First-principles data

Crystal & Space group & Case & Theory & Remark & Result & experimental value \\
\hline
tetragonal lead(II) tellurite & P41, no. 76 & - & HSE06+D3 & - & calculated direct band gap 4.07 eV; bandgap calculated with spin–orbit coupling (SOC) 3.56 eV; D_calc 7.73 g/cm³; formation energy with respect to competing phases -13 meV per atom & PbTeO3 (cubic): density 7.51 g/cm³ (X-ray density) \\
orthorhombic TiW2Re & Immm, no. 71 & (010) slab & DFT (PBEsol) & - & WF 4.69 eV & - \\
rhombohedral Ag24S8ClF7 & R3, no. 146 & - & DFT (r2SCAN) & - & D_calc 6.55 g/cm³; formation energy with respect to competing phases 14 meV per atom; cohesive energy of the solid 3.02 eV per atom & - \\
α-ruthenium tetraphosphide & - & - & r2SCAN+rVV10 & no self-trapped carrier was found & energy gain upon hole self-trapping 0.00 eV & - \\
4H-germanium & P63/mmc, no. 194 & - & DFT (r2SCAN) & - & ΔHf 0.00 eV per atom & - \\
trigonal SrAl2Ge2O8 & P-3, no. 147 & - & hybrid DFT (HSE06) & - & calculated energy band gap 5.73 eV & - \\
Mg2BN2Cl & C2/c & - & DFT (r2SCAN) & - & total magnetic moment per atom 0.00 μ_B/atom & - \\
orthorhombic ordered In0.5GaAl0.5O3 & Pna21, no. 33 & - & DFT (r2SCAN) & - & D_calc 5.80 g/cm³; formation energy with respect to competing phases 32 meV per atom; cohesive energy of the solid 5.17 eV per atom & - \\
tetragonal ordered W0.125Mo0.875 & P4/mmm, no. 123 & - & DFT (r2SCAN) & - & bulk modulus B0 279 GPa & - \\
monoclinic Cu16Hg7MnGe8S32 & Cm, no. 8 & - & DFT (r2SCAN) & - & calculated energy band gap 0.42 eV & - \\
monoclinic Co2PdTa4Se12 & C2/m, no. 12 & (40-1) slab, no spin & r2SCAN+rVV10 & - & WF 5.27 eV & - \\
Y6IrO12 & R-3 & - & r2SCAN (on a learned potential's structures, which DFT didn't relax again where its forces were small, with any size correction from that potential's own relaxations) & - & migration energy for vacancy-mediated O diffusion along the most favorable pathway 0.92 eV & - \\
rhombohedral Y5C & R-3m, no. 166 & - & DFT (r2SCAN) & - & rigidity modulus 23 GPa; Young's modulus E 59 GPa & - \\
tetragonal ErZnAsO & P4/nmm, no. 129 & (103) slab & DFT (r2SCAN) & may be polar & surface energy per unit area 0.96 J m-2 & - \\
BaIr & R-3m & - & r2SCAN+rVV10 & - & interlayer sliding barrier 0.11 meV/Å²; interlayer sliding barrier (at the harder gap if there are two) 0.11 meV/Å² & - \\
hexagonal LiGa5 & P6/mmm, no. 191 & (21-30) slab & r2SCAN+rVV10 & perhaps lowered by a distortion & surface energy per unit area 0.33 J m-2 & - \\